According to HSE06 on r2SCAN+rVV10 geometries, AlN with dual cation substitution by Mg (25%) and V (12.5%) in the layered-hexagonal (h-BN-type) phase, layers held planar (zero pressure, one Al30Mg12V6N48 SQS) (remark: not checked against measurements) has a valence-band-edge shift from the wurtzite phase, referenced to the anions of 0.05 eV and a conduction band minimum relative to that of the wurtzite phase, anion-aligned of -0.17 eV.
According to HSE06 on r2SCAN+rVV10 geometries, Li/Hf co-doped rocksalt GaN with 8.33% Li and 16.7% Hf on the cation sites (zero pressure, one Ga36Hf8Li4N48 SQS) (remark: not checked against measurements) has a valence-band-edge shift from the wurtzite phase, referenced to the anions of -0.57 eV and a conduction band minimum relative to that of the wurtzite phase, anion-aligned of -0.24 eV.
At the HSE06 on r2SCAN+rVV10 geometries level, zb-ZnS:Mg with Mg on 4.17% of cation sites (zero pressure, one Zn46Mg2S48 SQS) (remark: not checked against measurements) shows a valence-band-edge shift from the wurtzite phase, referenced to the anions of -0.02 eV and a conduction band minimum relative to that of the wurtzite phase, anion-aligned of -0.08 eV.
According to HSE06 on r2SCAN+rVV10 geometries, Li-Hf codoped zincblende AlN with 12.5% and 25% of the cations replaced, respectively (zero pressure, one Al30Hf12Li6N48 SQS) (remark: not checked against measurements) has a valence-band-edge shift from the wurtzite phase, referenced to the anions of 0.43 eV and a conduction band minimum relative to that of the wurtzite phase, anion-aligned of -0.65 eV.
According to HSE06 on r2SCAN+rVV10 geometries, AlN with dual cation substitution by In (8.33%) and Lu (8.33%) in the layered-hexagonal (h-BN-type) phase, layers held planar (zero pressure, one Al40In4Lu4N48 SQS) (remark: not checked against measurements) has a valence-band-edge shift from the wurtzite phase, referenced to the anions of 1.13 eV and a conduction band minimum relative to that of the wurtzite phase, anion-aligned of 0.29 eV.
According to HSE06 on r2SCAN+rVV10 geometries, rock salt ZnO with Na on 4.17% of the cation sites and In on 4.17% of the cation sites (stress-free, one quasi-random Zn44Na2In2O48 cell) (remark: not checked against measurements) has a valence-band-edge shift from the wurtzite phase, referenced to the anions of 0.01 eV and a conduction band minimum relative to that of the wurtzite phase, anion-aligned of 0.28 eV.
At the HSE06 on r2SCAN+rVV10 geometries level, zinc blende ZnO with La on 8.33% of the cation sites and compensating vacancies on 4.17% of the cation sites (stress-free, one quasi-random Zn42La4O48 cell) (remark: not checked against measurements) shows a valence-band-edge shift from the wurtzite phase, referenced to the anions of 0.02 eV and a conduction band minimum relative to that of the wurtzite phase, anion-aligned of -0.07 eV.
At the HSE06 on r2SCAN+rVV10 geometries level, Mg/Ge co-doped rocksalt GaN with 12.5% Mg and 12.5% Ge on the cation sites (zero pressure, one Ga36Mg6Ge6N48 SQS) (remark: not checked against measurements) shows a valence-band-edge shift from the wurtzite phase, referenced to the anions of -0.24 eV and a conduction band minimum relative to that of the wurtzite phase, anion-aligned of -0.76 eV.
According to HSE06 on r2SCAN+rVV10 geometries, rs-Zn0.67Mg0.33O with 8.33 cation% Ca (zero pressure, one Zn28Mg16Ca4O48 SQS) (remark: not checked against measurements) has a valence-band-edge shift from the wurtzite phase, referenced to the anions of 0.39 eV and a conduction band minimum relative to that of the wurtzite phase, anion-aligned of 0.57 eV.
According to HSE06 on r2SCAN+rVV10 geometries, zinc-blende-phase AlN alloyed with P on 4.17% of the anion sublattice (fully relaxed Al48P2N46 supercell) (remark: not checked against measurements) has a valence-band-edge shift from the wurtzite phase, referenced to the anions of -0.11 eV and a conduction band minimum relative to that of the wurtzite phase, anion-aligned of -1.56 eV.
According to HSE06 on r2SCAN+rVV10 geometries, Al0.67Sc0.33N with dual cation substitution by Mg (8.33%) and Si (8.33%) in the layered-hexagonal (h-BN-type) phase, layers held planar (zero pressure, one Al24Sc16Si4Mg4N48 SQS) (remark: not checked against measurements) has a valence-band-edge shift from the wurtzite phase, referenced to the anions of 0.79 eV and a conduction band minimum relative to that of the wurtzite phase, anion-aligned of -0.33 eV.
According to HSE06 on r2SCAN+rVV10 geometries, Al0.75Sc0.25N with dual cation substitution by Mg (8.33%) and Si (8.33%) in the layered-hexagonal (h-BN-type) phase, layers held planar (zero pressure, one Al28Sc12Si4Mg4N48 SQS) (remark: not checked against measurements) has a valence-band-edge shift from the wurtzite phase, referenced to the anions of 0.80 eV and a conduction band minimum relative to that of the wurtzite phase, anion-aligned of -0.08 eV.
According to HSE06 on r2SCAN+rVV10 geometries, zinc-blende-phase Al0.75Sc0.25N alloyed with As on 8.33% of the anion sublattice (zero pressure, one Al36Sc12N44As4 SQS) (remark: not checked against measurements) has a valence-band-edge shift from the wurtzite phase, referenced to the anions of -0.14 eV and a conduction band minimum relative to that of the wurtzite phase, anion-aligned of -0.16 eV.
According to HSE06 on r2SCAN+rVV10 geometries, Ca/Zr co-doped rocksalt Al0.75Sc0.25N with 8.33% Ca and 8.33% Zr on the cation sites (zero pressure, one Al28Sc12Zr4Ca4N48 SQS) (remark: not checked against measurements) has a valence-band-edge shift from the wurtzite phase, referenced to the anions of 0.71 eV and a conduction band minimum relative to that of the wurtzite phase, anion-aligned of -0.75 eV.
At the HSE06 on r2SCAN+rVV10 geometries level, Zn/W co-doped rocksalt GaN with 25% Zn and 8.33% W on the cation sites (zero pressure, one Ga32Zn12W4N48 SQS) (remark: not checked against measurements) shows a valence-band-edge shift from the wurtzite phase, referenced to the anions of -0.76 eV and a conduction band minimum relative to that of the wurtzite phase, anion-aligned of 0.16 eV.